Calculated properties

We ran rev-vdW-DF2 on the reaction cyclo[CCHCHCHCH]* → cyclo[CCCHCHCH]* + H* on Si-terminated PtSi(011) (axes b < a < c) precovered with 12.7 Pt per nm² (1.58 nm² cell) (remark: this method missed its lab check on clean surfaces' barriers; the surface itself rearranges; the layer rearranges into a lower form than its reference; an adsorbed state may be short-lived; the layer has a lower arrangement that the search missed; counts from the reactant's rearranged layer; the top may be too high, as its layer is in a higher form than the reactant's; the layer is metastable) and found that its activation barrier from the adsorbed reactant is 1.08 eV.
We ran optB88-vdW//rev-vdW-DF2 on the reaction iPr-amd* → CH3CH(CH3)NC(CH3)NC(CH3)CH3* + H* on Al/Cu-terminated θ-CuAl2(101) (iPr-amd: N,N'-diisopropylacetamidinate) (remark: the same calculation in rev-vdW-DF2 missed its lab check; the barrier may be too low, as DFT didn't follow the whole path) and found that its activation barrier from the adsorbed reactant is 1.43 eV.
When HCOOH* dissociation to HCOO* + H* on CO/Rh(211) with 9.4 CO species/nm² (slab cell with a surface area of 1.07 nm²) is calculated with rev-vdW-DF2 (remark: this method missed its lab check on clean surfaces' barriers), the activation barrier from the adsorbed reactant is 1.13 eV, the reverse activation barrier from the separately adsorbed products is 0.90 eV, the energy of the transition state relative to the gas-phase reactant is 0.38 eV and the energy of the transition state less that on the clean surface, both relative to the gas is 1.01 eV.
We ran optB88-vdW//rev-vdW-DF2 on the reaction AlH(CH3)2* → AlH(CH3)* + CH3* on Al/Ni-terminated NiAl(110) precovered with 2.4 (Cp) per nm² (1.64 nm² cell) (remark: the same calculation in rev-vdW-DF2 missed its lab check on clean surfaces' barriers; the layer rearranges into a higher form than its reference, and a lower one may exist; the search may have missed a lower arrangement of the layer) and found that its activation barrier from the adsorbed reactant is 0.68 eV.
We ran optB88-vdW//rev-vdW-DF2 on the reaction (Cp)* → cyclo[CCHCHCHCH]* + H* on Si-terminated HfSi(210) (axes b < c < a) (remark: the same calculation in rev-vdW-DF2 missed its lab check) and found that its activation barrier from the adsorbed reactant is 1.50 eV.
We ran rev-vdW-DF2 on Hf(NH)I3* → HfNI3* + H* on Hf/N-terminated HfN(100) (remark: this method missed its lab check) and found that its activation barrier from the adsorbed reactant is 1.78 eV.
We ran optB88-vdW//rev-vdW-DF2 on the reaction cyclo[C(CH3)(SiH3)CHCHCHCH]* → cyclo[C(CH3)(SiH2)CHCHCHCH]* + H* on Si-terminated ZrSi2(021) (axes c < a < b) (remark: the same calculation in rev-vdW-DF2 missed its lab check) and found that its activation barrier from the adsorbed reactant is 0.23 eV and its energy of the transition state relative to the gas-phase reactant is -0.95 eV.
We ran rev-vdW-DF2 on Si2H6(a) → SiH3SiH2(a) + H(a) on Si-terminated t-WSi2(112) predosed to a coverage of 6.4 Br atoms/nm² (slab cell with a surface area of 1.24 nm²) (remark: this method missed its lab check on clean surfaces' barriers; the surface itself rearranges; the layer has a lower arrangement that the search missed; the saddle has no imaginary mode on a rigid slab; the saddle is mainly another motion than the bond's breaking) and found that its activation barrier from the adsorbed reactant is 1.05 eV.
When Si2H6* dissociation to SiH3SiH2* + H* over Si-precovered, Si-terminated TaSi2(10-12) (11.8 adatoms/nm²) (slab cell with a surface area of 1.53 nm²) is calculated with RPBE//rev-vdW-DF2 (remark: the reactant is unbound in this method, so this means little), the activation barrier from the adsorbed reactant is 0.73 eV.
When the reaction Ru(cymene)(chd)* → Ru(cymene)* + chd* on Ru(0001) precovered with 10.1 H per nm² (1.59 nm² cell, chd: 1,3-cyclohexadiene, cymene: p-cymene) is calculated with RPBE//rev-vdW-DF2 (remark: the layer rearranges into a higher form than its reference, and a lower one may exist; the search may have missed a lower arrangement of the layer; the path may rise further; only an estimate, as no saddle converged; the reactant is unbound in this method, so this means little), the activation barrier from the adsorbed reactant is 1.08 eV.
When the reaction Ir(hfac)(CO)2* → Ir(CO)2* + hfac* on Ir(111) precovered with 11.2 Al per nm² (1.61 nm² cell, hfac: hexafluoroacetylacetonate) is calculated with optB88-vdW//rev-vdW-DF2 (remark: the same calculation in rev-vdW-DF2 missed its lab check on clean surfaces' barriers; the surface itself rearranges; it may split as it lands; the search may have missed a lower arrangement of the layer; the saddle is mainly another motion than the bond's breaking; further bonds break past the saddle), the activation barrier from the adsorbed reactant is 0.16 eV.
When the surface reaction cyclo[CCHCHCHCHCH](a) → CHCHCHCHCCH(a) on the Cu(111) facet is calculated with r2SCAN+rVV10//rev-vdW-DF2 (remark: the same calculation in rev-vdW-DF2 missed its lab check), the activation barrier from the adsorbed reactant is 2.32 eV.
We ran rev-vdW-DF2 on the reaction SiClCH3* → SiCH3* + Cl* on Si-terminated Mo5Si3(110) (remark: this method missed its lab check) and found that its activation barrier from the adsorbed reactant is 0.72 eV.
We ran RPBE//rev-vdW-DF2 on the reaction Ti(cyclo[CCHCHCHCH])(Cp)* → Ti(Cp)* + cyclo[CCHCHCHCH]* on Si/Ti-terminated Ti5Si3(0001) (remark: the program warned about an electronic state; an adsorbate's ring lies on the surface, and has nearly left its metal; the path may rise further; only an estimate, as no saddle converged) and found that its activation barrier from the adsorbed reactant is 1.00 eV.
When the bond-breaking step MoOCl3* → MoCl3* + O* on boron-precovered molybdenum (110), 23.2 B nm⁻² (slab cell with a surface area of 1.12 nm²) is calculated with r2SCAN+rVV10//rev-vdW-DF2 (remark: the same calculation in rev-vdW-DF2 missed its lab check on clean surfaces' barriers; the barrier may be too high, as the path starts above the reactants' lowest state), the activation barrier from the adsorbed reactant is 1.21 eV, the energy of the transition state relative to the gas-phase reactant is -2.28 eV and the energy of the transition state less that on the clean surface, both relative to the gas is 2.91 eV.
We ran RPBE//rev-vdW-DF2 on acac loss from adsorbed Zn(C2H5)(acac), giving Zn(C2H5)* + acac*, on Pt(111) (acac: acetylacetonate) (remark: a bond is so stretched that an adsorbate may be little more than its pieces; a pose with a barely broken bond is lower) and found that its activation barrier from the adsorbed reactant is 0.14 eV.
When the reaction Al(CH3CH(CH2)CH3)2(Me-amd)* → Al(CH3CH(CH2)CH3)(Me-amd)* + CH3CH(CH2)CH3* on Al/Cu-terminated η2-CuAl(001) (axes b < c < a) (Me-amd: N,N'-dimethylacetamidinate) is calculated with r2SCAN+rVV10//rev-vdW-DF2 (remark: the same calculation in rev-vdW-DF2 missed its lab check), the activation barrier from the adsorbed reactant is 0.33 eV and the energy of the transition state relative to the gas-phase reactant is -1.76 eV.
We ran optB88-vdW//rev-vdW-DF2 on SiBrI2* dissociation into SiBrI* + I* on ScSi(010) (Sc/Si termination, c < a < b setting) (remark: the same calculation in rev-vdW-DF2 missed its lab check; further bonds break past the saddle) and found that its activation barrier from the adsorbed reactant is 0.02 eV.
We ran rev-vdW-DF2 on SiClF3* → SiClF2* + F* on Co/Si-terminated CoSi2(110) (remark: this method missed its lab check; DFT didn't follow the whole path) and found that its activation barrier from the adsorbed reactant is 0.86 eV and its energy of the transition state relative to the gas-phase reactant is 0.58 eV.
We ran RPBE//rev-vdW-DF2 on the reaction Ti(CH3)2Cp2* → Ti(CH3)2(Cp)* + (Cp)* on Si-terminated C54-TiSi2(111) precovered with 13.2 H per nm² (slab cell with a surface area of 1.82 nm²) (remark: the surface itself rearranges; the layer rearranges into a lower form than its reference; the layer has a lower arrangement that the search missed; counts from the reactant's rearranged layer; the top may be too high, as its layer is in a higher form than the reactant's; the search may have missed a lower arrangement of the layer; may include a further rebuilding of the surface; a lower path may have been missed; the reactant is unbound in this method, so this means little) and found that its activation barrier from the adsorbed reactant is 2.22 eV.
When the reaction Mo(cyclo[CCHCHCHCH])(Cp)* → Mo(Cp)* + cyclo[CCHCHCHCH]* on Mo/Si-terminated tetragonal MoSi2(110) is calculated with r2SCAN+rVV10//rev-vdW-DF2 (remark: the same calculation in rev-vdW-DF2 missed its lab check; an adsorbate's ring lies on the surface, and has nearly left its metal; the saddle has no imaginary mode on a rigid slab), the activation barrier from the adsorbed reactant is 0.80 eV.
When HF(ads) → F(ads) + H(ads) on Mo3Si(110) (Si termination) with 17.7 F nm⁻² preadsorbed (slab cell with a surface area of 1.35 nm²) is calculated with rev-vdW-DF2 (remark: this method missed its lab check on clean surfaces' barriers; the surface itself rearranges; the barrier may be too high, as the path starts above the reactants' lowest state; the layer rearranges into a higher form than its reference, and a lower one may exist), the activation barrier from the adsorbed reactant is 1.98 eV.
We ran optB88-vdW//rev-vdW-DF2 on the reaction Rh(CO)* → Rh* + CO* on Si-terminated MnP-type RhSi(011) (axes b < a < c) precovered with 2.5 Cl per nm² (1.58 nm² cell) (remark: the same calculation in rev-vdW-DF2 missed its lab check on clean surfaces' barriers) and found that its activation barrier from the adsorbed reactant is 1.32 eV, its reverse activation barrier from the separately adsorbed products is 0.58 eV and its energy of the transition state less that on the clean surface, both relative to the gas is 0.09 eV.
When the reaction SiH3N(CH3)2* → SiH2N(CH3)2* + H* on Si-terminated IrSi(011) (axes b < a < c) precovered with 2.5 CH2CHCH2 per nm² (1.57 nm² cell) is calculated with rev-vdW-DF2 (remark: this method missed its lab check on clean surfaces' barriers; the layer rearranges into a higher form than its reference, and a lower one may exist; it may split as it lands), the activation barrier from the adsorbed reactant is 0.12 eV.